Computed values

At the RPBE level, a (0 0 1) slab of Ac2 Pd6 Si1 (space group P4mm) shows a DFT-RPBE adsorption energy E_ad of molecularly adsorbed CO2 of -1.34 eV. At the RPBE level, a (11-20) slab of In2 Li3 Pd2 Rh3 (space group R-3m) shows a DFT-RPBE adsorption energy E_ad of molecularly adsorbed CO2 of -0.65 eV.